When CHF3 on the α-cristobalite SiO2(101) facet with 4.9 Si–CH3 moieties per nm² (molecular adsorbate, areal density 0.61 nm⁻²) is calculated with rev-vdW-DF2//r2SCAN+rVV10 (remark: not checked against measurements), the adsorption energy (negative if bound) is -0.23 eV.
When w-Al0.67Sc0.33N:La with La at 16.7% of cation sites ((0001) film, +3% biaxial strain, one Al24Sc16La8N48 SQS) is calculated with r2SCAN+rVV10, the average Born dynamical charge of N transverse to the c axis is -3.00 e and the mean transverse (Born) effective charge Z*_T of N for displacement and polarization along c is -3.18 e.
When the reaction C5H7N2* + H2 → IMe + H* at a full inhibitor layer of 1,3-dimethylimidazol-2-ylidene (bound by IMe → C5H7N2* + ½ H2; 2.6 per nm²) on clean molybdenum (110) surface (surface cell area 1.54 nm²) is calculated with RPBE//r2SCAN+rVV10 (remark: r2SCAN+rVV10 missed its lab check on layers' densities and losses), the reaction energy before product desorption, relative to the separated reactants is -0.67 eV, the net reaction energy with reactants and products at infinite separation is -0.21 eV, the energy of the separated products relative to the separated reactants, with surface annealing is -0.47 eV and the by-product desorption energy is 0.46 eV.
We ran PBE0-D3(BJ)//ωB97X-D3(BJ) on the gas-phase dissociation InBr3(OMe2) → InBr2(OMe2) + Br (remark: not checked against measurements) and found that its energy required to break the bond at T = 0 K is 3.37 eV.
We ran scalar-relativistic ωB97M-V on an isolated pair of neutral Cs and W atoms (lowest electronic state found, head-on collision, by centre-of-mass energy) (remark: not checked against measurements) and found that its distance of closest approach r_0 at E = 300 eV is 1.017 Å, its distance of closest approach r_0 at E = 1000 eV is 0.758 Å and its distance of closest approach r_0 at E = 3000 eV is 0.558 Å.
When a surface Al atom (bonded to 3 O and F, and to F of the adsorbate; 3.2 Å below the adsorbate-free surface's top heavy atom) beside reacted XeF2 (split into Xe (with no bond to the surface) and 2 × F (on Al)) on a-Al2O3 with F coverage of 7.2 nm⁻² (at a coverage of 0.90/nm²) is calculated with r2SCAN ΔSCF on r2SCAN+rVV10 geometries (remark: its lab check passed, but had no case like this; one small patch, and a learned potential made the glass; the surface is metastable, as it has a lower form; other products may be lower), the XPS chemical shift of Al 2p3/2 from the substrate component is 1.03 eV, the initial-state contribution to the Al 2p3/2 core-level shift relative to the substrate peak is 0.73 eV and the final-state contribution to the Al 2p3/2 core-level shift relative to the substrate peak is 0.30 eV.
When the reaction HfCp2Cl2 → C10H9Cl2Hf* + H* (by C-H scission; HfCp2Cl2 = dichlorobis(cyclopentadienyl)hafnium) at a full inhibitor layer of bis(dimethylamino)dimethylsilane (bound by SiMe2(NMe2)2 → SiC4H12N* + C2H6N*; 1.3 per nm²) on bare W(110) (1.48 nm² cell) is calculated with r2SCAN+rVV10 (remark: not checked against measurements; the inhibitors move aside, over an unknown barrier), the saddle-point energy relative to the isolated reactants is 0.99 eV, the energy barrier with respect to the adsorbed state is 1.45 eV, the inhibitor-induced shift in transition-state energy (inhibited minus uninhibited surface, each at its best site) is 3.32 eV and the reaction energy before product desorption, relative to the separated reactants is -0.17 eV.
When 1L-In2S3 (α-In2Se3 type) (biaxial strain ε = -1%, uniform polarization switching, fixed cell) is calculated with r²SCAN (remark: not checked against measurements; rough), the barrier out of a deeper well on the path is 40 meV per 5-atom cell.
We ran r²SCAN on O interstitial in amorphous In-Ga-Zn-O (In:Ga:Zn = 4:1:1) (site that forms a peroxide in charge state 0, with O–In bond lengths of 2.10 and 2.37 Å for one O and 2.23 and 2.28 Å for the other, E_F at the CBM, referenced to ½O2) (remark: a learned potential made the glass; not checked against measurements, and a related check on crystals missed; one site in one model) and found that its E_f (q = 0) is 0.45 eV and its E_f (q = -2) is -1.22 eV.
We ran r²SCAN on a Ga atom (bonded to 4 O; 3.21 Å from the defect) at interstitial H (charge -1; as a hydroxyl; nearest metals Ga at 2.4 Å, In at 2.7 Å, Ga at 2.7 Å, In at 2.9 Å and Ga at 3.2 Å) in a-InGaZnO4 cooled at a rate of 3 × 10¹² K/s (remark: not checked against measurements; a learned potential made the glass; it may ionize in a larger cell; metals trap two of the electrons, and in HSE06 such forms are almost never as stable as charge +1; without the cell's charged background, about 0.2 eV higher per unit of positive charge; with the core hole its sign may differ) and found that its initial-state gallium 1s core-electron binding energy minus its mean value in the film without defects is 0.29 eV and its initial-state gallium 1s core-electron binding energy minus that of the same atom without the defect is -0.12 eV.
We ran r2SCAN+rVV10 on the reaction PH3 → PH2* + H* (opening one of the surface's Si-Si bonds) on silicon (100) surface, 2×1 dimer reconstruction, with one chlorine atom on each dimer atom (surface cell area 1.18 nm²) (remark: not checked against measurements) and found that its reaction energy before product desorption, relative to the separated reactants is 0.41 eV.
We ran r2SCAN-D4//ωB97X-D3(BJ) on the gas-phase dissociation AlCl(NEtMe) → Al(NEtMe) + Cl (remark: not checked against measurements) and found that its energy required to break the bond at T = 0 K is 3.64 eV.
When a Cl atom (in Cl2Si; bonded to Si) of reacted SiHCl3 (split into Cl2Si (on O and Ru), H (on Ru) and Cl (on Ru)) on Ru(0001) surface with a 1/4 ML p(2×2) oxygen adlayer in hcp hollow sites (at a coverage of 0.99/nm²) is calculated with PBEsol ΔSCF on r2SCAN+rVV10 geometries (remark: not checked against measurements; other products may be lower), the ΔBE(Cl 2p3/2) vs. Cl bonded to Si in SiHCl3(g) (adsorbate-free surface work function Φ added) is -2.50 eV.
When Sn interstitial in a-Al2O3 (charge state +1, E_F at midgap, averaged over the lowest-energy site of each cell) is calculated with r2SCAN+rVV10 on r2SCAN geometries (remark: not checked against measurements; a learned potential made the glass), the heat of solution relative to bulk Sn is 2.18 eV and the solution energy with a gas-phase Sn atom as reference is -1.21 eV.
When an O atom (in ClMoO2; bonded to Mo, and to Ti of the surface) of reacted MoO2Cl2 (split into ClMoO2 (on Si and Ti) and Cl (on Ti)) on clean C54 TiSi2(001) surface (at a coverage of 0.64/nm²) is calculated with RPBE ΔSCF on r2SCAN+rVV10 geometries (remark: its lab check passed, but had no case like this; the thin slab distorts; the surface is metastable, as it has a lower form; other products may be lower), the O 1s binding energy (referenced to the Fermi level, calibrated to one measured line) is 530.06 eV.
We ran PBEsol + a Boltzmann size-effect model on ScNi2Si2 [I4/mmm, tetragonal] (orientation-averaged, single crystal, diffuse surface scattering (p = 0)) (remark: not checked against measurements; its bulk resistivity comes from a calculation that missed its lab check) and found that its film resistivity ρ at t = 5 nm, T = 295 K is 26.5 μΩ-cm, its film resistivity ρ at t = 10 nm, T = 295 K is 21.5 μΩ-cm, its film resistivity ρ at t = 20 nm, T = 295 K is 19.0 μΩ-cm and its film resistivity ρ at t = 50 nm, T = 295 K is 17.5 μΩ-cm.
When the gas-phase reaction MgCp(vinyl) → MgCp + vinyl is calculated with a collision-limit estimate on ωB97M-V//PBE0-D3(BJ) (remark: not checked against measurements), the common logarithm of an upper bound on the high-pressure-limit rate constant in s⁻¹ at 200 °C is -17.0, the common logarithm of an upper bound on the high-pressure-limit rate constant in s⁻¹ at 300 °C is -10.9 and the common logarithm of an upper bound on the high-pressure-limit rate constant in s⁻¹ at 400 °C is -6.6.
When the junction of (110)-oriented bcc V with (111)-oriented fcc Cu (lower crystal first, 5:6 ratio of surface cells, max. strain 1.9%, 19° between close-packed directions of adjacent crystals) is calculated with LDA + Landauer transport (remark: the same calculation in r2SCAN missed its lab check; an idealized interface; its magnetic state is unsure), the AR is 0.823 fΩ m², the average electron reflection coefficient, incident from the bottom V is 68.5 %, the electron reflection coefficient R (mean), top Cu side incidence is 40.6 % and the area-normalized Landauer conductance is 0.6628 ×10¹⁵ S/m².
We ran rev-vdW-DF2 on gaseous GaC12H27O3, the monomer of Ga2(OtBu)6 (from the crystal with space group P-1, 1 formula unit per primitive cell, hypothetical packing copied from the In analogue, an ordered model of a disordered crystal) and found that its molecular dipole moment is 0.00 D and its lowest harmonic vibrational frequency is 21 cm-1.
We ran HSE06-D3(BJ) on r2SCAN+rVV10 geometries on an isolated P atom on suspended monolayer h-BN with one B monovacancy (as landed) and found that its calculated HOMO–LUMO gap at the Γ point in a periodic sheet of 71 atoms is 4.87 eV.
When gaseous CFCFO is calculated with ωB97M-V//ωB97X-D3(BJ) (remark: not checked against measurements; a ground state's spin is unsure), the adiabatic electron affinity is 2.33 eV.
When hexafluorobutadiene adsorbed on β-Si3N4(0001) with 6.0 NH2 and 6.0 NH per nm² (molecular adsorbate, areal density 0.67 nm⁻²) is calculated with r2SCAN+rVV10 (remark: not checked against measurements), the adsorption energy (negative if bound) is -0.44 eV.
We ran PBE0-D3(BJ) on r2SCAN+rVV10 geometries on the reaction Si-N + H2O → Si-OH + H-N of one molecule with one Si-N bond in amorphous hydrogenated silicon-rich nitride (SiN:H) with 13 atomic percent hydrogen (simulation cell Si52N56H16) (attack at Si bearing 1 H and 3 N, one 1.75 Å bond chosen as representative, leaving N attached to 3 Si with its other bonds 108° and 125° from it) (remark: barely checked against measurements; the glass is a bond-switching model; other bonds change too; probably about 0.2 eV too low, to judge by coupled cluster on molecules; the attacked bond doesn't fully break) and found that its activation barrier ΔE‡ referenced to the molecule's most stable precursor state at the bond is 1.88 eV.
We ran r2SCAN+rVV10 on indium-doped HfO2 in the polar Pca2_1 phase, In on 6.25% of cation sites with compensating V_O on 1.56% of O sites (0 GPa, one Hf30In2O63 quasirandom supercell, spatially uniform +P to −P switching, cross-plane oxygen motion through Pbcm) and found that its mean distance moved by the anions relative to the cations is 0.708 Å and its anion effective charge Z_eff averaged over its displacement is -2.04 e.